Computed values

crystal, system, theory, remark, result
"SiH3 adsorbed on hydroxylated monoclinic HfO2(-111), with 2.3 terminal OH and 2.3 bridging OH per nm²", "coverage 0.76 per nm², intact", r2SCAN+rVV10, not checked against measurements, adsorption energy (negative if bound) -1.06 eV
"SiMe3Cl adsorbed on fluorinated rutile TiO2(110), with 5.2 terminal F and 5.2 bridging F per nm²", "coverage 0.87 per nm², intact", RPBE-D3//r2SCAN+rVV10, "not checked against measurements; depends on the slab's thickness; the surface is metastable, as it has a lower form", adsorption energy (negative if bound) -0.37 eV
"AsH3 on a clean silicon (100) surface, p(2×2) reconstruction with asymmetric (buckled) dimers", "coverage 0.85 per nm², intact", ωB97M-V//r2SCAN+rVV10, "the same calculation in r2SCAN+rVV10 missed its lab check; at best metastable, as a reacted form is lower in r2SCAN+rVV10", adsorption energy (negative if bound) -1.03 eV
SiH4 adsorbed on Ni-terminated δ-Ni2Si(100) (axes b < a < c) precovered with 1.9 (EtCp) per nm², 1.57 nm² cell, r2SCAN+rVV10//rev-vdW-DF2, the same calculation in rev-vdW-DF2 missed its lab check on clean surfaces; it may split as it lands, adsorption energy E_ads (negative = bound) -1.51 eV
IrCp(CO)2 adsorbed on Al/Ir-terminated IrAl(110), -, r2SCAN+rVV10//rev-vdW-DF2, the same calculation in rev-vdW-DF2 missed its lab check, "adsorption energy E_ads (negative = bound) -3.29 eV; E_form using solid Ir and CH4, H2O and H2 gases as references 8.33 eV"
"SiH4 on fluorinated α-Al2O3(0001), bridging F density 15.3 × 10¹⁴ cm⁻²", "coverage 0.73 per nm², intact", r2SCAN+rVV10, not checked against measurements, adsorption energy (negative if bound) -0.16 eV
chlorine adatom on silicon-precovered rhodium (111) (15.9 × 10¹⁴ Si atoms/cm²), 1.01 nm² cell, RPBE//rev-vdW-DF2, the same calculation in rev-vdW-DF2 missed its lab check on clean surfaces, adsorption energy E_ads (negative = bound) -2.35 eV; coverage-induced change in adsorption energy from the clean surface (positive if weaker) 0.60 eV
"hexafluoroacetylacetone (enol) adsorbed on TiN(111), with a full layer of O in the places of the next N, and H on one O in three", "coverage 1.08 per nm², intact", rev-vdW-DF2, not checked against measurements; an idealized termination; a bond of the surface opens, adsorption energy (negative if bound) -0.88 eV
Si(NCO)4 on clean Cu(111), "coverage 1.14 per nm², intact", vdW-DF2, the same calculation in r2SCAN+rVV10 missed its lab check, adsorption energy (negative if bound) -0.54 eV
bromine adatom on the (110) surface of tungsten, -, r2SCAN+rVV10//rev-vdW-DF2, the same calculation in rev-vdW-DF2 missed its lab check, adsorption energy E_ads (negative = bound) -4.12 eV; E_form using HBr gas and H2 gas as references -2.43 eV
"MgCp2 adsorbed on Ru(0001), with a full layer of H in fcc hollows", "coverage 0.99 per nm², intact", r2SCAN+rVV10, not checked against measurements, adsorption energy (negative if bound) -0.62 eV
SiF3N(CH3)2 adsorbed on Si-terminated tetragonal WSi2(112), -, r2SCAN+rVV10//rev-vdW-DF2, the same calculation in rev-vdW-DF2 missed its lab check, "adsorption energy E_ads (negative = bound) -1.01 eV; formation energy with respect to gaseous CH4, NH3, SiH4, HF and H2 -3.66 eV"